Computed values

At the r2SCAN with half a core hole level, an O atom (neighbours Ga at 1.85 Å (which has 4 O), Zn at 2.01 Å (3 O), Zn at 2.07 Å (5 O), Ga at 2.13 Å (5 O); 2.76 Å from the defect) at an O vacancy (charge 0; the missing O was bonded to 1 Ga and 3 Zn; nearest metals Zn at 1.7 Å, Zn at 1.7 Å, Zn at 1.9 Å, Ga at 2.1 Å and Ga at 3.3 Å) in amorphous mixed oxide of indium, gallium and zinc in the atomic proportions 1:3:6 (convolved with a 1 eV broadening function, energies calibrated on the observed peak of ZnO) (remark: not checked against measurements; a learned potential made the glass) shows an O K-edge absorption cross section at the 1st of 3 peaks of 0.96 Mb, a maximum cross-section σ_max of O K-edge absorption peak 2 of 3 of 1.25 Mb and an O K-edge absorption cross section at the 3rd of 3 peaks of 0.42 Mb.
According to PBEsol ΔSCF on r2SCAN geometries, an Au interstitial (Au_i) in 4H-SiC [P63mc, No. 186] (4H polytype, charge +1, on the Si site with 4 C at 1.89 to 1.90 Å, atom: Au with 4 C at 2.05 to 2.44 Å and 1 Si at 2.27 Å, part of the defect) (remark: such values missed their lab check, which had only other elements; the frozen core may make Au's shifts too large) has an Au 4f binding energy minus that of gold substituting for silicon in charge state -3 of 2.67 eV.